{"compound": "film of Au(111) on Si3N4(10−10) (β-silicon nitride type)", "method": "r2SCAN+rVV10", "interface distance d_int [Å]": 2.09}
{"compound": "Mg(0001) on AlN(10−10) (wurtzite structure)", "method": "r2SCAN+rVV10 with HSE06 band edges", "Schottky barrier height for electrons [eV]": 2.82, "measured": "Mg on AlN: Schottky barrier for electrons 1.64 eV (film, counter-electrode)"}
{"compound": "ErAs(100)/ZnTe(100) interface", "method": "r2SCAN+rVV10 with HSE06 band edges", "remark": "this method failed a lab check: a barrier's change between two metals on one substrate; 4f levels left out", "Schottky barrier height for electrons [eV]": 1.56, "Schottky barrier height for holes [eV]": 0.48}
{"compound": "YCuS2(001) with a Pt2Te3(0001) overlayer", "method": "r2SCAN+rVV10", "remark": "this method failed a lab check: work of separation", "ideal work of separation [J m-2]": 0.36}